Computed values

When the gas-phase dissociation NbCl4(SMe)⁺ → NbCl3(SMe) + Cl⁺ is calculated with ωB97M-V//ωB97X-D3(BJ) (remark: not checked against measurements), the 0 K dissociation energy is 7.00 eV.
We ran HSE06 on a V_O filled by two H in amorphous In-Ga-Zn-O, In:Ga:Zn = 2:1:3 (averaged over sites, Fermi level at E<sub>C</sub>, chemical potentials from ½O<sub>2</sub> and ½H<sub>2</sub>) (remark: a learned potential made the glass; not checked against measurements) and found that its defect formation energy E^f[X^q] for q = +2 is 2.27 eV and its defect formation energy E^f[X^q] for q = 0 is 3.74 eV.
We ran r2SCAN on vacancy-assisted diffusion of substitutional Ge on Si sites in 3C-silicon carbide (#216) (path: the lowest for long-range travel, charge 0) (remark: not checked against measurements) and found that its migration energy barrier is 4.69 eV, its migration volume (positive if pressure raises the barrier) is 10.8 Å3, its lowest slope of migration energy vs. tensile biaxial strain in the (001) plane among hop orientations is -331 meV/%, its dE_m/dε for in-plane biaxial strain, (001) plane (ε > 0 in tension, max. over orientations) is 34 meV/%, its (∂E<sub>m</sub>/∂ε)_min over orientations, uniaxial stress along [110], tension positive is -176 meV/% and its max. dE_m/dε over orientations (uniaxial stress ∥ [110], tensile ε > 0) is 53 meV/%.
We ran rev-vdW-DF2 on an overlayer of SiH<sub>3</sub> species on the NiSi(010) slab terminated by both Ni and Si atoms (bulk axes b < a < c) (surface cell area 1.16 nm²) (remark: at best metastable in rev-vdW-DF2) and found that its Φ at 7.8 adsorbates per nm² is 4.76 eV and its mean net charge per adsorbate from Bader analysis, coverage 7.8 per nm² is -0.03 e.
When a Ga atom (neighbours O at 1.81, 1.85, 1.87 and 1.87 Å; nearest metal Zn at 2.80 Å; 2.29 Å from the defect) at an O vacancy (charge +2; the missing O was bonded to 2 In, 1 Ga and 1 Zn; nearest metals In at 2.0 Å, Zn at 2.1 Å, Ga at 2.3 Å, In at 2.8 Å and In at 2.8 Å) in amorphous InGaZnO<sub>4</sub> quenched at 3 K/ps is calculated with HSE06 on r2SCAN geometries (remark: such values missed their lab check; a learned potential made the glass; includes a lasting rearrangement of the glass), the ⁷¹Ga QCC (C_Q) is 16.5 MHz and the asymmetry parameter η of the electric field gradient tensor is 0.48.
When Gd dopant on the Al sublattice at the (11-20)-plane 180° domain wall in wurtzite AlN (armchair inversion domain boundary, defect charge state 0, one defect per 107 Å² of wall area, wall kept planar as it moves) is calculated with PBEsol on r2SCAN+rVV10 geometries (remark: not checked against measurements), the ΔE‡ of the domain-wall step through the defect, easier direction is 1.688 eV, the energy barrier for the domain wall to step through the defect in the harder direction is 1.688 eV, the highest overall energy barrier for domain-wall motion past the defect in the easier direction is 1.987 eV, the highest overall energy barrier for domain-wall motion past the defect in the harder direction is 1.987 eV and the domain-wall motion barrier without the defect, for the same wall area is 1.873 eV.
We ran r2SCAN+rVV10 on a free-standing (010) film of 6 cation layers cut from polar orthorhombic (Pca21) ZrO2 (polar axis c, with 1 × (O replaced by NH) on each face per 27 Å² cell) (remark: not checked against measurements) and found that its average surface M–O_4c bond length is 2.20 angstrom and its average Bader charge on surface O atoms bonded to 4 cations is -1.36 e.
When the reaction N-H* + Si3H8 → N-SiH2(SiH3)* + SiH4 on amorphous Si<sub>3</sub>N<sub>4</sub> with surface densities of 4.3 NH<sub>2</sub> and 4.3 NH per nm² (1.16 nm² supercell) is calculated with rev-vdW-DF2//r2SCAN+rVV10 (remark: r2SCAN+rVV10 missed its lab check on barriers; its edge-sharing tetrahedra may be unusually reactive; one patch of a glass that a learned potential made; other bonds change too; the saddle may be that of another motion; the slab has a lower form), the transition-state energy relative to the adsorbed state is 1.18 eV and the transition-state energy relative to the separated reactants is 0.65 eV.
When Zn on Nb's site in Nb (Im-3m) is calculated with PBEsol (remark: this method makes the host too soft in shear; this method missed its lab check), the strain derivative of the formation energy under tensile biaxial strain in the (110) plane is 20 meV/% and the strain derivative of the defect formation energy under uniaxial tension along [100] is 12 meV/%.
When the initial uptake of tricarbonyl(trimethylenemethane)ruthenium after the inhibitor aniline (100 Pa; a full layer wherever it stays) on bare Ru(0001) versus amorphous Si2N2O with 1.7 NH2, 3.4 OH and 3.4 NH per nm² (precursor at 10 Pa) is calculated with transition-state theory on r2SCAN+rVV10 (no better than guessing on published processes) (remark: this method missed its lab check on sticking probabilities; first steps on ideal surfaces, not a film's selectivity; one patch of a glass that a learned potential made; the limits are for a further step that takes 1 s or no time; the slab has a lower form; this approach missed its lab check on selectivity; uptake on Ru(0001) may be too high), the lower limit of log10 r<sub>uptake</sub>(Ru(0001)) − log10 r<sub>uptake</sub>(Si<sub>2</sub>N<sub>2</sub>O) at 150 °C is 9.1, the lower limit of log10 r<sub>uptake</sub>(Ru(0001)) − log10 r<sub>uptake</sub>(Si<sub>2</sub>N<sub>2</sub>O) at 250 °C is 8.3, the lower limit of log10 r<sub>uptake</sub>(Ru(0001)) − log10 r<sub>uptake</sub>(Si<sub>2</sub>N<sub>2</sub>O) at 350 °C is 7.7, the upper bound of log_10(r_Ru(0001)/r_Si<sub>2</sub>N<sub>2</sub>O), r = uptake rate, at 150 °C is 12.5, the upper bound of log_10(r_Ru(0001)/r_Si<sub>2</sub>N<sub>2</sub>O), r = uptake rate, at 250 °C is 13.6 and the upper bound of log_10(r_Ru(0001)/r_Si<sub>2</sub>N<sub>2</sub>O), r = uptake rate, at 350 °C is 12.3.
When the reaction CH<sub>2</sub>CCCCH* + O* → CHCCCCH* + OH* on the Mo(110) surface is calculated with optB88-vdW//rev-vdW-DF2 (remark: not checked against measurements), the reaction energy relative to isolated adsorbed species, without coadsorbate interactions is 0.73 eV.
We ran r2SCAN+rVV10//rev-vdW-DF2 on bond cleavage in adsorbed Mo(OH) yielding MoO* + H* on the Mo/Si termination of tetragonal MoSi<sub>2</sub>(110) (remark: this method puts whole depositions too far uphill) and found that its reaction energy relative to isolated adsorbed species, without coadsorbate interactions is 0.10 eV.
When a Ge dangling bond (backed by two Ge and one O) with added OH near the interface of Al2O3 on Ge(001) (0.8 Å beneath the top (001) surface of Ge in contact with Al<sub>2</sub>O<sub>3</sub>, interface 1) is calculated with HSE06 (remark: one site in one model; the passivant also bonds to other atoms), the net magnetic moment (spin only) in charge state 0 is 0.00 μB.
We ran PBEsol on HSE06 geometries on Cu<sub>Si</sub> in orthorhombic Si<sub>2</sub>N<sub>2</sub>O (disilicon dinitride oxide) (#36) (charge -2, spin 1/2, about C1 symmetry, nucleus: Si with 1 O at 1.64 Å and 3 N at 1.65 to 1.74 Å, 2.93 Å from the atom with the most spin) and found that its spin-up minus spin-down electron count in the atom's Voronoi cell is 0.005 electrons.
We ran r2SCAN on Cu substituting for Si at the Σ5 (210)[001] symmetric tilt grain boundary in diamond-cubic Si (substituting on the most compressed Si site, charge 0, one solute atom per 0.99 nm²) (remark: not checked against measurements) and found that its solute binding energy relative to a substitutional site in bulk Si, negative if bound is -0.27 eV.
We ran G₀W₀@r2SCAN + r2SCAN+rVV10 relaxation energies on Cr<sub>Mo</sub> in 3R-molybdenum disulfide (#160) (remark: less sure for a partly filled d or f shell; not converged with the cell's size; not checked against measurements) and found that its acceptor ionization energy (0/-) is 1.22 eV.
We ran PBEsol on the open step along [11-2] on the (111) surface of cubic Al (aluminum) (#225) (vicinal (354), 11.4 Å terraces, step height 1 ML, no reconstruction, Al site with CN = 11 for r<sub>cut</sub> = 3.41 Å) and found that its outward displacement from the bulk position normal to the vicinal surface is 0.06 angstrom and its average relative bond-length change Δd/d<sub>bulk</sub> is 0.5 %.
When the (Va<sub>O</sub> + Al<sub>Hf</sub>) complex in monoclinic ordered Hf<sub>0.5</sub>Zr<sub>0.5</sub>O<sub>2</sub> (#7) (polar orthorhombic phase, Hf and Zr in alternate (001) planes, charge +2, spin 1/2, on the O site with 2 Hf and 2 Zr at a mean 2.19 Å, about C1 symmetry, nucleus: Al with 6 O at 1.91 to 1.96 Å, part of the defect, 1.94 Å from the atom with the most spin) is calculated with r2SCAN on HSE06 geometries, the aluminum-27 nuclear quadrupole coupling eQV_zz/h is 2.78 MHz and the spin-up minus spin-down electron count in the atom's Voronoi cell is -0.009 electrons.
We ran PBEsol on rescaled r2SCAN geometries on a free-standing 0.61 nm thick (110) film of NiAl (Pm-3m) (3 atomic layers, 300 K, current along [001]) (remark: not checked against measurements) and found that its G<sub>ball</sub>/W (ΔE<sub>F</sub> = -0.2 eV) is 7.86 G₀/nm, its G<sub>ball</sub>/W (ΔE<sub>F</sub> = -0.1 eV) is 8.35 G₀/nm, its G<sub>ball</sub>/W (ΔE<sub>F</sub> = +0.1 eV) is 9.87 G₀/nm and its G<sub>ball</sub>/W (ΔE<sub>F</sub> = +0.2 eV) is 9.09 G₀/nm.
We ran transition-state theory on rev-vdW-DF2//r2SCAN+rVV10 on the reaction MoF6 → MoF5* + F* at a full inhibitor layer of 3-hexyne (bound by hexyne → C6H9* + ½ H2; 3.4 per nm²), less one molecule per cell, on W (110), bare (1.48 nm² supercell, gas pressure 10 Pa) (remark: not checked against measurements; an unconfirmed saddle; with estimated vibrations) and found that its log10 of the net rate per site in s⁻¹ at 250 °C, for this reaction in the absence of competing ones is 4.2, its log10 of the net rate per site in s⁻¹ at 400 °C, for this reaction in the absence of competing ones is 4.1 and its log10 of the net rate per site in s⁻¹ at 550 °C, for this reaction in the absence of competing ones is 4.1.
We ran ωB97M-V//ωB97X-D3(BJ) on the gas-phase dissociative ionization e⁻ + AlMe3(py) → AlMe3 + pyridine⁺ + 2 e⁻ (py: pyridine) (remark: not checked against measurements) and found that its 0 K thermochemical threshold energy is 10.20 eV.
When the gas-phase reaction SnCl3(NHMe) → SnHCl3 + HN=CH2 is calculated with transition-state theory on PBE0-D3(BJ) (remark: not checked against measurements), the log10 of the high-pressure-limit unimolecular rate constant k∞ in s⁻¹ at 200 °C is -15.1, the log10 of the high-pressure-limit unimolecular rate constant k∞ in s⁻¹ at 300 °C is -10.2 and the log10 of the high-pressure-limit unimolecular rate constant k∞ in s⁻¹ at 400 °C is -6.8.
We ran transition-state theory on ωB97M-V//PBE0-D3(BJ) on the gas-phase reaction Zn(NiPr2)2 → ZnH(NiPr2) + iPrN=CMe2 (remark: not checked against measurements) and found that its log10 of the high-pressure-limit unimolecular rate constant k∞ in s⁻¹ at 200 °C is -5.8, its log10 of the high-pressure-limit unimolecular rate constant k∞ in s⁻¹ at 300 °C is -2.4 and its log10 of the high-pressure-limit unimolecular rate constant k∞ in s⁻¹ at 400 °C is 0.0.
We ran HSE06 on an interstitial H2 molecule in amorphous In-Ga oxide (In:Ga = 1:2) (mean over sites beside voids) (remark: a learned potential made the glass; not checked against measurements) and found that its lowest single-step barrier for H<sub>2</sub> → M–H + OH (q = 0) is 0.71 eV and its lowest single-hop diffusion barrier for H<sub>2</sub> (q = 0) is 1.02 eV.
We ran PW6B95-D3(BJ)//ωB97X-D3(BJ) on the gas-phase silylation MoH2Cp2 + SiH4 → MoH2(SiH3)Cp + CpH (remark: not checked against measurements; the saddle lies below the separated products; part of the path wasn't followed, so the barrier may be higher) and found that its enthalpy of activation at 298 K (singlet pathway, from separated reactants) is 170.0 kJ/mol.
When the gas-phase ion-pair dissociation e⁻ + SnHBr → SnBr⁺ + H⁻ + e⁻ is calculated with CCSD(T)//ωB97X-D3(BJ) (remark: not checked against measurements), the 0 K thermochemical threshold energy is 8.87 eV.
We ran LAK on r2SCAN geometries on an In atom (neighbours O at 2.09, 2.13, 2.16, 2.18 and 2.21 Å; nearest metal Zn at 2.97 Å; 4.91 Å from the defect) at an O vacancy (charge +1; the missing O was bonded to 1 In and 4 Zn; nearest metals Zn at 2.0 Å, Zn at 2.0 Å, Zn at 2.0 Å, In at 2.5 Å and Zn at 2.7 Å) in amorphous In-Zn oxide (In:Zn = 1:5) (remark: not checked against measurements; a learned potential made the glass; it may ionize in a larger cell; the isotropic part lacks core polarization; this form is never the stable one in HSE06) and found that its ¹¹⁵In isotropic hyperfine coupling constant is 44.0 MHz, its smallest-magnitude principal value of the ¹¹⁵In hyperfine tensor is 43.2 MHz, its ¹¹⁵In A-tensor principal value (middle by absolute value) is 43.5 MHz and its ¹¹⁵In A-tensor principal value (largest by absolute value) is 45.4 MHz.
We ran r2SCAN+rVV10//rev-vdW-DF2 on adsorbed AlI on Al/Sc-terminated Al<sub>3</sub>Sc(111) (remark: the same calculation in rev-vdW-DF2 missed its lab check) and found that its adsorption energy E<sub>ads</sub> (negative = bound) is -2.63 eV and its formation energy w.r.t. Al(s) + HI(g) + H<sub>2</sub>(g) is -1.78 eV.
We ran transition-state theory on r2SCAN+rVV10 on the reaction Hf(NMe2)4 → C8H23HfN4* + H* (by C-H scission; Hf(NMe2)4 = tetrakis(dimethylamido)hafnium) at a full inhibitor layer of butanal (bound by butanal → C4H7O* + ½ H2; 3.8 per nm²), less one molecule per cell, on Ru (0001), bare (1.57 nm² supercell, gas pressure 10 Pa) (remark: not checked against measurements; with estimated vibrations) and found that its Arrhenius activation energy of the surface reaction starting from the adsorbed state at 250 °C is 0.77 eV, its log10(A / s⁻¹) for the reaction from the adsorbed state at 250 °C is 13.1, its log10 of the forward rate constant from the adsorbed state (s⁻¹) at 250 °C is 5.7, its log10 of the rate constant of the reverse reaction in s⁻¹ at 250 °C is 6.8 and its log10 of the reactive sticking probability at 250 °C is -5.9.
When a surface Ti atom (bonded to 8 Si, and to Cl of the adsorbate; level with the adsorbate-free surface's top heavy atom; one of 2 alike) beside intact adsorbed SiHCl3 on bare C54-TiSi2(001) (coverage 0.64 per nm²) is calculated with PBEsol ΔSCF on r2SCAN+rVV10 geometries (remark: its lab check passed, but had no case like this; the thin slab distorts; the surface is metastable, as it has a lower form; at best metastable, as a reacted form is lower), the E<sub>B</sub>(Ti 2p3/2) − E<sub>B</sub>(substrate Ti 2p3/2) is 0.47 eV.
We ran PBEsol on F<sub>As</sub> in InAs (indium arsenide) (q = +2, with off-site relaxation of the fluorine atom) and found that its F–In distance for the 2 nearest In atoms among the neighbors of F and of its initial site is 2.24 angstrom and its interatomic distance between F and the 3rd through 4th nearest of the indium atoms neighboring it or its unrelaxed position is 3.71 angstrom.
We ran r2SCAN + spin-orbit coupling + Boltzmann transport with a constant mean free path on orthorhombic Y<sub>3</sub>Rh<sub>2</sub>Si<sub>3</sub> (#63) (relaxed using the r2SCAN functional, a the shortest axis and c the longest) (remark: the same calculation in r2SCAN missed its lab check; the mean Hall coefficient's sign depends on the scattering that is assumed) and found that its ordinary low-field Hall coefficient R<sub>H</sub> for B ∥ a at 295 K (negative for electrons) is -5.17 ×10⁻¹⁰ m³/C, its ordinary R<sub>H</sub> (B ∥ b, B → 0, 295 K) is -3.89 ×10⁻¹⁰ m³/C, its initial slope dρ_H/dB of the ordinary Hall resistivity at 295 K for B ∥ c (negative if electron-like) is 1.73 ×10⁻¹⁰ m³/C and its direction-averaged ordinary low-field Hall coefficient R<sub>H</sub> at 295 K (negative for electrons) is -2.44 ×10⁻¹⁰ m³/C.